{"compound": "trigonal Zr3S4Te2", "space_group": "P-3m1, #164", "system": "+1% (0001) biaxial strain", "method": "LDA+SOC", "density of states within about 0.2 eV of the Fermi level [states/eV per atom]": 0.264}
{"compound": "trigonal Ga2Cu2ScY", "space_group": "P-3m1, #164", "method": "r2SCAN", "density of states within about 0.2 eV of the Fermi level [states/eV per atom]": 0.382}
{"compound": "trigonal Ge2S3Te", "space_group": "P3m1, #156", "method": "LDA (VWN)", "density of states within about 0.2 eV of the Fermi level [states/eV per atom]": 0.367}
{"compound": "trigonal ReMoS3Te", "space_group": "P3m1, #156", "method": "r2SCAN+D3(BJ)", "density of states within about 0.2 eV of the Fermi level [states/eV per atom]": 0.395}
{"compound": "trigonal Ge2SSeTe2", "space_group": "P3m1, #156", "method": "rMS-RPBEl", "density of states within about 0.2 eV of the Fermi level [states/eV per atom]": 0.673}
{"compound": "orthorhombic Tl3H2F", "space_group": "Immm, #71", "system": "at 1.5 gigapascals", "method": "PBEsol+D3(BJ)", "density of states within about 0.2 eV of the Fermi level [states/eV per atom]": 0.160}
{"compound": "rhombohedral InNi2Ba2", "space_group": "R-3m, #166", "system": "at 2 gigapascals", "method": "HSE06", "density of states within about 0.2 eV of the Fermi level [states/eV per atom]": 0.813}
{"compound": "tetragonal Al2Ir2La", "space_group": "I4/mmm, #139", "method": "WC", "density of states within about 0.2 eV of the Fermi level [states/eV per atom]": 0.514}
{"compound": "tetragonal V3Se2", "space_group": "I4/mmm, #139", "system": "lattice fixed to that of V3Te2", "method": "HSE06+D3(BJ)", "density of states within about 0.2 eV of the Fermi level [states/eV per atom]": 0.388}
{"compound": "Ni3In2Ag", "space_group": "P6/mmm", "method": "HISS", "density of states within about 0.2 eV of the Fermi level [states/eV per atom]": 0.411}
{"compound": "trigonal Mo2ZrSiC4", "space_group": "P3m1, #156", "method": "PBEsol", "density of states within about 0.2 eV of the Fermi level [states/eV per atom]": 0.336, "shear modulus (Hill average) [GPa]": 73.71, "Young's modulus (Hill average) [GPa]": 197.3, "elastic constant C11 [GPa]": 348.9, "elastic constant C12 [GPa]": 221.5, "elastic constant C13 [GPa]": 104.1}
{"compound": "rhombohedral Sc3C2", "space_group": "R-3m, #166", "method": "r2SCAN", "density of states within about 0.2 eV of the Fermi level [states/eV per atom]": 0.251, "Drude plasma energy (mean over directions) [eV]": 2.051, "Drude plasma energy (in the basal plane) [eV]": 2.508, "resistivity times mean free path, ρλ (mean over directions) [10⁻¹⁶ Ω m²]": 39.34, "resistivity times mean free path, ρλ (in the basal plane) [10⁻¹⁶ Ω m²]": 26.32, "energy relative to the P-3m1 structure [meV/atom]": 7.85}
{"compound": "monoclinic Mo2Nb2CN3", "space_group": "Pm, #6", "method": "PBEsol", "density of states within about 0.2 eV of the Fermi level [states/eV per atom]": 0.254, "shear modulus (Hill average) [GPa]": 234.5, "Young's modulus (Hill average) [GPa]": 576.4, "Poisson's ratio (Hill average)": 0.229, "longitudinal speed of sound in a polycrystal [km/s]": 8.780, "transverse speed of sound in a polycrystal [km/s]": 5.204}
{"compound": "tetragonal PbZn2YMg", "space_group": "I-4m2, #119", "method": "r2SCAN", "density of states within about 0.2 eV of the Fermi level [states/eV per atom]": 0.225}
{"compound": "hexagonal Zn3Pt", "space_group": "P63/mmc, #194", "method": "HSE12s", "density of states within about 0.2 eV of the Fermi level [states/eV per atom]": 0.287}
{"compound": "TiZr2Si2", "space_group": "P4/mbm", "method": "SCAN", "density of states within about 0.2 eV of the Fermi level [states/eV per atom]": 0.951}
{"compound": "hexagonal GaLiY", "space_group": "P63/mmc, #194", "system": "at 4 gigapascals", "method": "r2SCAN", "density of states within about 0.2 eV of the Fermi level [states/eV per atom]": 0.915}
{"compound": "tetragonal IrLaGe3", "space_group": "I4mm, #107", "method": "vdW-DF-C09", "density of states within about 0.2 eV of the Fermi level [states/eV per atom]": 0.312}
{"compound": "tetragonal SnInCu2Pd2", "space_group": "I4mm, #107", "system": "+0.8% (110) biaxial strain", "method": "r2SCAN+rVV10", "density of states within about 0.2 eV of the Fermi level [states/eV per atom]": 0.372, "energy relative to the unstrained cell [meV/atom]": 1.299, "mean in-plane stress, positive in tension [GPa]": 1.617}
{"compound": "tetragonal Ni3RuY4", "space_group": "P4/mmm, #123", "method": "rev-vdW-DF2", "density of states within about 0.2 eV of the Fermi level [states/eV per atom]": 0.553}
{"compound": "trigonal Zn2Ag", "space_group": "P-3m1, #164", "method": "HSE06", "density of states within about 0.2 eV of the Fermi level [states/eV per atom]": 0.222, "mean Fermi velocity [10⁵ m/s]": 13.29}
{"compound": "Ag2GeSe2Te", "space_group": "Imm2", "method": "GAM", "density of states within about 0.2 eV of the Fermi level [states/eV per atom]": 0.071}
{"compound": "tetragonal GaZnMn", "space_group": "P4/nmm, #129", "method": "PBEsol", "density of states within about 0.2 eV of the Fermi level [states/eV per atom]": 0.599, "spin polarisation near the Fermi level [%]": -30.88, "largest spin moment on one atom [μB]": 2.412}
{"compound": "Lu2PtAl3", "space_group": "R-3m", "system": "on the lattice of La2PtAl3", "method": "PBEsol", "density of states within about 0.2 eV of the Fermi level [states/eV per atom]": 0.611, "Drude plasma energy (mean over directions) [eV]": 4.534, "Drude plasma energy (in the basal plane) [eV]": 4.442, "Drude plasma energy (along c) [eV]": 4.714, "resistivity times mean free path, ρλ (mean over directions) [10⁻¹⁶ Ω m²]": 12.97, "resistivity times mean free path, ρλ (in the basal plane) [10⁻¹⁶ Ω m²]": 13.70}